HfSe2 (P-3m1), interstitial P by r²SCAN+rVV10, against HSE06's band edges -> defect's donor level, below the conduction-band bottom 0.55 eV, defect's acceptor level, above the valence-band top 0.61 eV, defect's deepest level, from the nearer band edge 0.55 eV
SrGaGeH (#156) by the study of doping limits (r²SCAN, against HSE06's band edges) -> n-type doping limit below the conduction-band bottom 0.08 eV, p-type doping limit above the valence-band top 0.35 eV, higher doping limit 0.35 eV
ThCoSn (#189) by r2SCAN -> theoretical band gap 0.00 eV
LiAlS2 (I-42d) by r2SCAN -> net magnetic moment 0.00 μB/atom
ZrFeCo (#74) by r2SCAN -> shear modulus 68 GPa, Young's modulus 176 GPa
CaNi3Al2 (P6/mmm), (11-21) surface, no spin by r2SCAN -> work function 4.01 eV
LaNi4Sb3O12 (#1) by r²SCAN+U+rVV10 -> net magnetic moment 0.00 μB/atom
TbSnGe (Cmcm), (041) surface by r²SCAN+rVV10 -> surface energy 1.02 J/m2